Computed values

## Pb4(CO3)Br6·H2O (space group P2_1/m), gap: HSE06, wavelength: 589, thickness: 500
an independent-particle absorption spectrum with spin-orbit coupling (r2SCAN, with HSE06's shift) results
calculated absorption onset relative to the band gap with spin–orbit coupling: 0.04 eV
refractive index n at 589 nm (with SOC): 2.45
double refraction at a wavelength of 589 nm with spin-orbit effects included: 0.091